Computed values

Compound, Symmetry, Functional, Result
KTcBr5 (potassium technetium bromide), #12, HSE06, electronic band gap at the HSE06 level 0.15 eV
Li2MnF4 (lithium manganese fluoride), #74, r2SCAN+U, calculated bandgap 4.43 eV
Na2La2SnSe5 (sodium lanthanum tin selenide), #12, r2SCAN+rVV10, magnetic moment 0.00 μB/atom
(POCl3)2(Cl2), #2, r2SCAN+D4, E_f -1.07 eV per atom
CaSnSe2 (calcium tin selenide), #166, HSE06, volume 27.2 Å3/atom
HfTi8C (hafnium titanium carbide), #160, r²SCAN, E_f -0.17 eV per atom
Zn2Be5Mn3S10 (zinc beryllium manganese sulfide), #156, r2SCAN+rVV10, largest local moment 3.98 μ_B; magnetisation μ0M 0.00 T; energy gain of the FM state over the most stable alternative spin configuration -279 meV per magnetic atom
RbCr2PS, I4mm, r²SCAN, magnetic moment 0.00 μB/atom